MoO2I2 adsorbed on Mo(321) precovered with 16.2 B per nm² (1.11 nm² cell) was studied in rev-vdW-DF2 (remark: it may split as it lands; the search may have missed a lower arrangement of the layer), where its shortest Mo–B bond length between adsorbate and surface equals 2.14 Å, its shortest adsorbate-surface Mo-Mo bond length equals 2.64 Å, its shortest I–Mo bond length between adsorbate and surface equals 2.91 Å, its shortest O–Mo bond length between adsorbate and surface equals 2.00 Å, its shortest O–B bond length between adsorbate and surface equals 1.41 Å and its length of the longest Mo-I bond within the adsorbed species equals 3.01 Å.